Simulation summary

formula & system & functional & remark & ¹¹⁵In C_Q [MHz] & ηQ \\
\hline
amorphous InGaZnO4 & In atom (bonded to 4 O and 1 H; to 5 O without the defect; 1.97 Å from the defect) at interstitial H (charge -1; as H on metal; nearest metals Zn at 1.8 Å, In at 2.0 Å, Ga at 2.8 Å, Ga at 3.1 Å and In at 3.2 Å) & r2SCAN & such values missed their lab check, which had only other elements; a learned potential made the glass; usually not the lowest form at this charge & -199 & 0.71 \\